Q: What does derived from HSE06, and from the study of doping limits (r²SCAN, against HSE06's band edges) give for MgZn₂Te₃ (Cc)?
A: The energy span from the hole-doping limit to the electron-doping limit is 2.36 eV.

Task: estimate the DFT (r2SCAN) result for the (230) surface of NaLi2AsO4 (Pmn21).
Answer: γ_surf 0.52 J/m²

Task: estimate the hybrid DFT (HSE06) result for CaBi₂Ta₂O₉ (Cmc2₁).
Answer: calculated band gap 4.30 eV

Q: What does DFT (r2SCAN) give for GdGa₄ (Imma)?
A: The net spin moment is 0.00 μB/atom.

Task: estimate the DFT (r2SCAN) result for MgTa2Ru3 (P4/mmm).
Answer: density ρ 12.23 g/cc, decomposition energy ΔE_d (compound minus competing phases) -24 meV atom⁻¹, cohesive energy of the solid 6.56 eV/atom and D(E_F) 0.17 per eV per atom

Task: estimate the BEEF-vdW, on RPBE's structures result for the (10-11) surface of BaAgZn (P-6m2) (remark: relaxed again to a volume 8% larger than its try's).
Answer: adsorption energy ΔE_H calculated with the BEEF-vdW functional -0.27 eV, CO adsorption energy (BEEF-vdW) -0.51 eV and hydrogen adsorption energy minus CO adsorption energy calculated with the BEEF-vdW functional 0.24 eV

Q: What does G0W0 from r²SCAN give for ScInS₃ (I4₁/amd)?
A: The calculated difference between the direct and fundamental G0W0 band gaps without excitonic effects is 0.03 eV.

Q: What does DFT (r2SCAN) give for Pd₄Au₃Al (C2/m)?
A: The volume is 15.7 Å³/atom.

Q: What does learned potential, on a structure that it relaxed and DFT didn't give for the (0001) facet of Y₃MnAu₅ (R3̄) (slab: large)?
A: The machine-learning force field (MLFF) adsorption energy ΔE_ads of H at a geometry relaxed only with the MLFF is -0.218 eV.

Q: What does hybrid DFT (HSE06) give for Ti₈O₁₃ (R3̄)?
A: The calculated band gap is 1.49 eV.

Task: estimate the DFT (r2SCAN) result for the (101) surface of LaMo6Se4S4 (P1).
Answer: γ_surf 0.57 J/m²

Q: What does DFT (r2SCAN) give for YNbN₂ (Pnma)?
A: The net spin moment is 0.00 μB/atom.